Calculated properties

Calculations on a F–Nb defect pair (Fᵢ–Nb_{Zr}) in monoclinic ZrO₂ (charge -1, spin 1/2, about C1 symmetry, nucleus: Zr with 7 O at 2.06 to 2.24 Å, 3.42 Å from the atom with the most spin) with HSE06 hybrid DFT (remark: hardly checked against measurements for such a metal; the isotropic part is numerically unsure by about 3 MHz; the isotropic part lacks core polarization) yield a ⁹¹Zr hyperfine interaction tensor eigenvalue closest to zero of -6.87 MHz, a ⁹¹Zr principal hyperfine coupling constant of intermediate magnitude of -8.00 MHz and a ⁹¹Zr principal hyperfine coupling constant of largest magnitude of -8.48 MHz.
Calculations on a W–Al defect pair (W_{Hf}–Al_{Zr}) in HfZrO₄ [Pc, No. 7] (polar orthorhombic phase, Hf and Zr in alternate (001) planes, charge -3, spin 1, about C1 symmetry, nucleus: Zr with 7 O at 2.06 to 2.45 Å and 1 W at 2.77 Å, 2.77 Å from the atom with the most spin) with HSE06 hybrid DFT (remark: hardly checked against measurements for such a metal; the isotropic part is numerically unsure by about 3 MHz; the isotropic part lacks core polarization) yield a ⁹¹Zr hyperfine interaction tensor eigenvalue closest to zero of -0.24 MHz, a ⁹¹Zr principal hyperfine coupling constant of intermediate magnitude of 2.46 MHz and a ⁹¹Zr principal hyperfine coupling constant of largest magnitude of 6.47 MHz.